Calculated properties

DD-r2SCAN run on zircon-type HfSiO₄, defect pair of titanium at the hafnium position and an interstitial hydrogen atom, ground-state configuration in each charge state (remark: the pair may not be bound; the supercell may bias an open shell's anisotropy; not checked against measurements) finished: gradient of formation energy against tensile biaxial strain, (001) plane, charge -2, p-type limit (EF at VBM) = 43 meV/%, strain derivative of the defect formation energy for uniaxial stress along [100] (tensile strain positive), charge state -2, EF at the VBM, minimum over defect orientations = -6 meV/%, formation energy change per unit tensile strain under [100] uniaxial stress, highest value over orientations, q = -2, EF at the valence band maximum = 47 meV/%
HSE run on α-quartz SiO2 (space group P3221), Ge on Si's site next to Mg on Si's site, in its lowest form at each charge (remark: the supercell may bias an open shell's anisotropy; not checked against measurements) finished: gradient of formation energy against tensile biaxial strain, (001) plane, charge -1, p-type limit (EF at VBM) = -81 meV/%, strain derivative of the defect formation energy for uniaxial stress along [100] (tensile strain positive), charge state -1, EF at the VBM, minimum over defect orientations = -57 meV/%, formation energy change per unit tensile strain under [100] uniaxial stress, highest value over orientations, q = -1, EF at the valence band maximum = -3 meV/%
r²SCAN run on monoclinic Ga₂O₃, defect pair of beryllium at the gallium position and iron at the gallium position, ground-state configuration in each charge state (remark: the supercell may bias an open shell's anisotropy; not checked against measurements) finished: gradient of formation energy against tensile biaxial strain, (001) plane, charge +1, p-type limit (EF at VBM) = 239 meV/%, strain derivative of the defect formation energy under uniaxial tension along [100], charge state +1, Fermi level at the VBM = 63 meV/%
HSE run on monoclinic HfO₂, defect pair of lanthanum at the hafnium position and tantalum at the hafnium position, ground-state configuration in each charge state (remark: the supercell may bias an open shell's anisotropy; not checked against measurements) finished: gradient of formation energy against tensile biaxial strain, (001) plane, charge -1, p-type limit (EF at VBM) = -249 meV/%, strain derivative of the defect formation energy under uniaxial tension along [100], charge state -1, Fermi level at the VBM = -114 meV/%
DD-r2SCAN run on corundum (Al₂O₃), defect pair of gallium at the aluminum position and an oxygen monovacancy, ground-state configuration in each charge state (remark: the supercell may bias an open shell's anisotropy; not checked against measurements) finished: gradient of formation energy against tensile biaxial strain, (001) plane, charge -1, p-type limit (EF at VBM) = -168 meV/%, strain derivative of the defect formation energy for uniaxial stress along [100] (tensile strain positive), charge state -1, EF at the VBM, minimum over defect orientations = -111 meV/%, formation energy change per unit tensile strain under [100] uniaxial stress, highest value over orientations, q = -1, EF at the valence band maximum = 27 meV/%
DD-r2SCAN run on ZrHfO₄ (space group Pc), defect pair of nitrogen at the oxygen position and tungsten at the hafnium position, atomically ordered alloy, global-minimum geometry for each charge state q (remark: the supercell may bias an open shell's anisotropy; not checked against measurements) finished: dE_f/dε for biaxial strain in the (001) plane, tension positive, q = 0 = -39 meV/%, slope of defect formation energy vs. axial tensile strain, uniaxial stress in the [100] direction, q = 0 = -56 meV/%